DFT results

| compound | space group | theory | elastic shear modulus [GPa] | Young's modulus [GPa] |
|---|---|---|---|---|
| Cs2Mo3O10 | C2/c, #15 | r2SCAN meta-GGA | 8 | 22 |
| CuIn3As2Se2 | P-4m2, #115 | r2SCAN+rVV10 | 25 | 67 |
| Cs3PdF5 | P4/mbm, #127 | r2SCAN+rVV10 | 9 | 25 |
| Y2CdPb3 | Cmmm, #65 | r2SCAN meta-GGA | 27 | 70 |
| CaB2C2 | I4/mcm, #140 | r2SCAN meta-GGA | 103 | 248 |
| ReAlGe | I4mm, #107 | r2SCAN+rVV10 | 168 | 398 |
| wurtzite-stannite Cu2HgGeS4 | Pmn21, #31 | r2SCAN meta-GGA | 29 | 78 |
| Tc3P | I-42m | r2SCAN meta-GGA | 99 | 266 |
| Sr2LuRuO6 | P21/c, #14 | r2SCAN meta-GGA | 79 | 202 |
| La2ReO5 | I4/m, #87 | r2SCAN+rVV10 | 61 | 162 |
| LiCa3Te4 | Pm-3m, #221 | r2SCAN+rVV10 | 13 | 35 |
| Sc4As3Se | Cmmm | r2SCAN meta-GGA | 63 | 154 |
| SrGe6N8 | Imm2, #44 | r2SCAN meta-GGA | 73 | 181 |
| Zr3InC2 | P63/mmc, #194 | r2SCAN meta-GGA | 104 | 253 |
| YCuSi | P63/mmc, #194 | DFT (PBEsol) | 62 | 156 |
| RuTaO4 | I41md, #109 | r2SCAN meta-GGA | 100 | 264 |
| Y4SbSe3 | R-3m, #166 | r2SCAN meta-GGA | 39 | 101 |
| Hf2TaMn3 | P63/mmc, #194 | r2SCAN meta-GGA | 72 | 176 |
| Sc2InS4 | Fd-3m, #227 | r2SCAN meta-GGA | 21 | 55 |
| Fe5Pt4 | I4/mmm, #139 | r2SCAN meta-GGA | 64 | 175 |
| Y3Al2 | P42/mnm | r2SCAN meta-GGA | 41 | 101 |
| Ba4Pt3O9 | P1, #1 | r2SCAN meta-GGA | 41 | 109 |
| YAu2Si2 | I4/mmm, #139 | DFT (PBEsol) | 50 | 132 |
| HfCuGa | P63/mmc, #194 | r2SCAN meta-GGA | 81 | 203 |